HfO2(-111) (monoclinic, hydroxylated, terminal OH 2.3/nm², bridging OH 2.3/nm²), loss peak (mostly the O-H stretch of hydrogen-bonded OH bonded to two Hf) in the infrared difference spectrum (after less before, reacting groups only, field normal to the surface, 20 cm-1 line width) of the step O-H* + TaCl5 → O-TaCl4* + HCl, 1.3 nm² cell / r²SCAN+rVV10 (remark: not checked against measurements; the product may have lower forms) / IR band strength lost per cell, taken as that of one line with the same peak amplitude: 110 km/mol
α-cristobalite SiO2(101) slab bearing 4.9 single silanols (≡Si-OH) per square nanometer of surface, loss peak (mostly the antisymmetric C-H stretch of CH2 bonded to two C) in the infrared difference spectrum (after less before, reacting groups only, field normal to the surface, 20 cm-1 line width) of the step O-Ru(EtCp)* + N2H4 → O-Ru(NHNH2)* + EtCpH (earlier: Ru(EtCp)(dmpd) binds at O-H and loses dmpd as Hdmpd; dmpd = 2,4-dimethylpentadienyl), 1.6 nm² cell / r²SCAN+rVV10 (remark: not checked against measurements; the product may have lower forms) / IR band strength lost per cell, taken as that of one line with the same peak amplitude: 4.3 km/mol
(2×1)-reconstructed Si(001) with all other surface sites left bare, loss peak (mostly the antisymmetric Si-H stretch of SiH2 bonded to two Ge) in the infrared difference spectrum (after less before, reacting groups only, field normal to the surface, 20 cm-1 line width) of the step SiH2* → SiH* + H* (bridging neighbouring atoms of two dimers in one row (Ge and Ge)), 2.4 nm² cell / r²SCAN+rVV10 (remark: not checked against measurements; the product may have lower forms) / IR band strength lost per cell, taken as that of one line with the same peak amplitude: 29 km/mol
amorphous Si3N4 with 4.3 NH2/nm² and 4.3 NH/nm², loss peak (mostly the antisymmetric N-H stretch of weakly hydrogen-bonded NH2 bonded to Si) in the infrared difference spectrum (after less before, reacting groups only, field normal to the surface, 20 cm-1 line width) of the step N-H* + SiMe3(NMe2) → N-SiMe3* + HNMe2, 1.2 nm² cell / r²SCAN+rVV10 (remark: not checked against measurements; one small patch, and a learned potential made the glass; the product may have lower forms) / IR band strength lost per cell, taken as that of one line with the same peak amplitude: 2.4 km/mol
hydroxylated α-Al2O3(0001) (15.3 bridging OH/nm²), loss peak (mostly the O-H stretch of OH bonded to two Al; the higher in wavenumber of 2 such) in the infrared difference spectrum (after less before, reacting groups only, field normal to the surface, 20 cm-1 line width) of the step O-H* + (O)2HfCl2* → (O)3HfCl* + HCl (earlier: HfCl4 binds at O-H and loses Cl as HCl, then the grafted group loses Cl as HCl to another O-H), 1.4 nm² cell / r²SCAN+rVV10 (remark: not checked against measurements; the product may have lower forms) / IR band strength lost per cell, taken as that of one line with the same peak amplitude: 9.4 km/mol
clean Ru(0001), loss peak (mostly the C-H stretch of CH3 bonded to N; the highest in wavenumber of 3 such) in the infrared difference spectrum (after less before, reacting groups only, field normal to the surface, 20 cm-1 line width) of the step NMe2* → MeN=CH2* + H* (earlier: NMe2 is adsorbed alone), 1.0 nm² cell / r²SCAN+rVV10 (remark: not checked against measurements; the product may have lower forms) / IR band strength lost per cell, taken as that of one line with the same peak amplitude: 52 km/mol
amorphous InGaZnO4 with 6.9 OH/nm², loss peak (mostly the O-H stretch of weakly hydrogen-bonded OH bonded to Ga) in the infrared difference spectrum (after less before, reacting groups only, field normal to the surface, 20 cm-1 line width) of the step O-H* + SiMe3(NMe2) → O-SiMe3* + HNMe2, 1.2 nm² cell / r²SCAN+rVV10 (remark: not checked against measurements; one small patch, and a learned potential made the glass; the product may have lower forms) / IR band strength lost per cell, taken as that of one line with the same peak amplitude: 1.0 km/mol
zincblende ZnS(110) surface with one H2S adsorbed per surface Zn atom and 1/3 of the molecules dissociated to SH + H, loss peak (mostly the S-H stretch of weakly hydrogen-bonded SH2 bonded to Zn; the lower in wavenumber of 2 such) in the infrared difference spectrum (after less before, reacting groups only, field normal to the surface, 20 cm-1 line width) of the step S-H* + SiMe3(NMe2) → S-SiMe3* + HNMe2, 1.2 nm² cell / r²SCAN+rVV10 (remark: not checked against measurements; the product may have lower forms) / IR band strength lost per cell, taken as that of one line with the same peak amplitude: 21 km/mol